Within HSE06 on r2SCAN geometries, an O atom (bonded to 1 In and 2 Ga; 2.93 Å from the defect) at an O vacancy holding one H (charge +1; as H on metal; the missing O was bonded to 2 In and 1 Ga; nearest metals Ga at 1.8 Å, In at 2.3 Å, In at 2.4 Å, Ga at 3.3 Å and In at 3.4 Å) in amorphous InGaZnO4 of low density (5.24 g/cm³) (remark: such values missed their lab check; a learned potential made the glass) is found to have a NQCC C_Q for ¹⁷O of 4.76 MHz.
An O atom (bonded to 4 Ga at 1.85 to 2.06 Å) in Ga2O3 with an amorphous structure (defect-free quenched configuration #3) was studied in DFT (r2SCAN) (remark: such values missed their lab check; a learned potential made the glass), where its NQCC C_Q for ¹⁷O equals 3.16 MHz and its electric field gradient asymmetry parameter equals 0.85.
An O atom (bonded to 1 Ga and 3 Zn; 2.66 Å from the defect) at interstitial H (charge -1; as H on metal; nearest metals Zn at 1.8 Å, In at 1.9 Å, Zn at 2.5 Å, In at 2.7 Å and Ga at 3.3 Å) in In-Ga-Zn oxide (amorphous, 3:1:2 metal atomic ratio) was studied in DFT (r2SCAN) (remark: such values missed their lab check; a learned potential made the glass; usually not the lowest form at this charge; includes a lasting rearrangement of the glass), where its NQCC C_Q for ¹⁷O equals -2.37 MHz and its electric field gradient asymmetry parameter equals 0.57.
Within LAK on r2SCAN geometries, an O atom (bonded to 2 In and 1 Ga; to 1 In and 2 Ga without the defect; 3.39 Å from the defect) at interstitial H (charge -1; as a hydroxyl; nearest metals Ga at 2.4 Å, Ga at 2.4 Å, Ga at 2.6 Å, In at 2.9 Å and In at 3.1 Å) in amorphous In-Ga oxide (In:Ga = 1:1) (remark: such values missed their lab check; a learned potential made the glass; it may ionize in a larger cell; metals trap two of the electrons, and in HSE06 such forms are almost never as stable as charge +1; includes a lasting rearrangement of the glass) is found to have a NQCC C_Q for ¹⁷O of 4.05 MHz.
Within DFT (r2SCAN), an O atom (bonded to 2 In and 1 Ga; 2.21 Å from the defect) at interstitial H (charge +1; as a hydroxyl; nearest metals In at 2.6 Å, In at 2.6 Å, Ga at 2.7 Å, In at 3.1 Å and Zn at 3.2 Å) in In-Ga-Zn oxide (amorphous, 10:1:1 metal atomic ratio) (remark: such values missed their lab check; a learned potential made the glass) is found to have a NQCC C_Q for ¹⁷O of 3.67 MHz and an electric field gradient asymmetry parameter of 0.59.
An O atom (bonded to 4 In; 2.60 Å from the defect) at interstitial H (charge -1; as a hydroxyl; nearest metals Ga at 2.3 Å, In at 2.6 Å, In at 2.7 Å, Ga at 2.7 Å and In at 2.9 Å) in In-Ga-Zn oxide (amorphous, 2:2:1 metal atomic ratio) was studied in LAK on r2SCAN geometries (remark: such values missed their lab check; a learned potential made the glass; the structure isn't a minimum in HSE06; metals trap two of the electrons, and in HSE06 such forms are almost never as stable as charge +1), where its NQCC C_Q for ¹⁷O equals 1.45 MHz.
Within LAK on r2SCAN geometries, an O atom (bonded to 2 In and 2 Zn; 3.20 Å from the defect) at an O vacancy holding two H (charge +2; as one H on metal and a hydroxyl; the missing O was bonded to 2 In and 2 Zn; nearest metals In at 2.0 Å, Zn at 2.5 Å, In at 2.8 Å, Zn at 3.1 Å and Zn at 3.5 Å) in In-Ga-Zn oxide (amorphous, 1:1:2 metal atomic ratio) (remark: such values missed their lab check; a learned potential made the glass; the sign means little, as η is near 1) is found to have a NQCC C_Q for ¹⁷O of 0.89 MHz.
Within HSE06 on r2SCAN geometries, an O atom (bonded to 3 In and 1 Ga; to 2 In and 1 Ga without the defect; 3.46 Å from the defect) at interstitial H (charge +1; as a hydroxyl; nearest metals Zn at 2.5 Å, In at 2.5 Å, Ga at 2.6 Å, Zn at 2.7 Å and Zn at 3.0 Å) in In-Ga-Zn oxide (amorphous, 5:1:6 metal atomic ratio) (remark: such values missed their lab check; a learned potential made the glass; includes a lasting rearrangement of the glass) is found to have a NQCC C_Q for ¹⁷O of -3.81 MHz.
Within HSE06 on r2SCAN geometries, an O atom (bonded to 3 In; 3.59 Å from the defect) at an O vacancy (charge 0; the missing O was bonded to 1 In and 2 Ga; nearest metals Ga at 1.6 Å, In at 1.7 Å, Ga at 2.4 Å, Zn at 2.6 Å and In at 3.4 Å) in amorphous In-Ga-Zn oxide (In:Ga:Zn = 3:1:1) (remark: such values missed their lab check; a learned potential made the glass) is found to have a NQCC C_Q for ¹⁷O of 3.43 MHz.
Within DFT (r2SCAN), an O atom (bonded to 1 In and 3 Zn; 3.58 Å from the defect) at an O vacancy (charge +2; the missing O was bonded to 2 In and 2 Zn; nearest metals Zn at 2.3 Å, In at 2.5 Å, In at 2.7 Å, Zn at 3.1 Å and Zn at 3.2 Å) in indium zinc oxide (amorphous, 1 In per 1 Zn) (remark: such values missed their lab check; a learned potential made the glass) is found to have a NQCC C_Q for ¹⁷O of -1.55 MHz and an electric field gradient asymmetry parameter of 0.69.
Within HSE06 on r2SCAN geometries, an O atom (bonded to 4 Zn; 3.23 Å from the defect) at an O vacancy (charge +2; the missing O was bonded to 1 Ga and 3 Zn; nearest metals Zn at 2.3 Å, Zn at 2.4 Å, Ga at 2.7 Å, Zn at 2.7 Å and Zn at 3.2 Å) in gallium zinc oxide (amorphous, 1 Ga per 5 Zn) (remark: such values missed their lab check; a learned potential made the glass) is found to have a NQCC C_Q for ¹⁷O of 2.35 MHz.
An O atom (bonded to 1 In and 2 Ga at 1.85 to 2.24 Å) in In-Ga-Zn oxide (amorphous, 2:1:1 metal atomic ratio) (defect-free quenched configuration #6) was studied in LAK on r2SCAN geometries (remark: such values missed their lab check; a learned potential made the glass), where its NQCC C_Q for ¹⁷O equals 5.13 MHz.